First-principles data

infinite-layer SrFeO2, start: r²SCAN; spin-polarised G0W0 from r2SCAN (with PBE+U's spin-orbit coupling added); band gap by G0W0 from r2SCAN with spin-orbit coupling 0.93 eV; splitting of the conduction edge between the spins by G0W0 from r2SCAN with spin-orbit coupling 0.00 eV; margin from the conduction edge up to the lowest empty d level by G0W0 from r2SCAN with spin-orbit coupling 1.66 eV